Computed values

Q: What does HSE06 give for LuOF [R-3m]?
A: The computed E$_{gap}$ is 6.4 eV.

Q: What does HSE06 give for La$_{2}$PtO$_{2}$ [I4/mmm]?
A: The computed E$_{gap}$ is 1.2 eV.

Q: What does r2SCAN give for LiB$_{2}$O$_{2}$N [Cc]?
A: The formation enthalpy is -2.0 eV atom⁻¹.

Q: What does r2SCAN+U+rVV10 give for CoO4Re [#65]?
A: The volume is 11 Å³ per atom.